First-principles data

PdFe2Cu2Ni2 (P-1)
functional: PBEsol
density of states within about 0.4 eV of the Fermi level: 0.796 states/eV per atom
spin polarisation near the Fermi level: -52.26 %
largest spin moment on one atom: 2.728 μB
energy of mixing from PdCu4Ni2 and PdFe4Ni2 in the P-1 structure: 11.72 meV/atom

Cd8Te3Se4S (P3m1)
functional: r²SCAN
hole mass (harmonic mean over directions): 0.270 m_e
energy of mixing from Cd2SeS and Cd2TeSe in the P3m1 structure: 2.251 meV/atom

Ir5Pt (Cmmm)
functional: PBEsol
remark: without LO-TO splitting
top optical phonon: 199 cm-1

InSeO3F (P2_1/m), As(O) center (2-fold site), 1 in 12
functional: HISS
calculated widest gap near the Fermi level: 2.342 eV
calculated gap between filled and empty levels: 2.342 eV
net spin moment of the cell: 1 μB
largest spin moment on one atom: 0.446 μB

SrNiSi3 (I4mm)
functional: r2SCAN+SOC
density of states within about 0.4 eV of the Fermi level: 0.309 states/eV per atom

B2 YIn (Pm-3m), neutral Y(In) center, 32-atom cell
functional: LDA
density of states within about 0.4 eV of the Fermi level: 0.800 states/eV per atom

BaTiO3 (P2_1/m), (001)-oriented surface, 18.9 Å film
functional: HSE06
electron affinity: 0.94 eV
experimental value: BaTiO3 (P4mm): electron affinity = 3.82 eV

ZrV4W (F-43m), neutral vanadium antisite on the Zr site, 24-atom cell, from the pure elements
functional: PBEsol
defect formation energy: 0.17 eV

Cd4OSe3 (Pmn2_1)
functional: SevenNet-l3i5+D3(BJ) (machine-learned potential)
shear modulus (Hill average): 11.41 GPa
Young's modulus (Hill average): 32.16 GPa
highest zone-centre vibration of the computed cell: 370.4 cm⁻¹
Poisson's ratio (Hill average): 0.409
longitudinal speed of sound in a polycrystal: 3.574 km/s
transverse speed of sound in a polycrystal: 1.400 km/s

EuHBr (P4/nmm)
functional: HSE06
largest spin moment on one atom: 6.716 μB

YPd5Al (P4/mmm), Ni(Pd) center (12-fold site), 1 in 20
functional: MACE-MPA-0 (machine-learned potential)
substitution energy: 0.98 eV

Ti4Rh4As3P (P-43m)
functional: TPSS
volume: 16.5 Å³/atom

15R-SiC (R3m), Pt(Si) center (site 4 of 5), 1 in 35
functional: HSE06
remark: doubtful: it includes the strain energy of another functional's geometry
substitution energy: 5.50 eV

MgLaY, (100) slab, about 8 Å thick, with Cd for the outermost Mg
functional: PBEsol
mean distance to the nearest neighbour: 3.221 Å
height between the outermost atoms: 5.447 Å
distance from a replaced site to the nearest atom of the rest of the film: 3.085 Å

AgCuGa2Se4 (I-4)
functional: BLYP
calculated band gap: 0.17 eV

chalcopyrite ZnSiP2 (I-42d), Pt substituting for Si, 1 in 10
functional: HSEsol
calculated widest gap near the Fermi level: 0.763 eV
calculated gap between filled and empty levels: 0.575 eV
experimental value: undoped ZnSiP2 (chalcopyrite, I-42d): band gap = 2.07 eV (pseudodirect)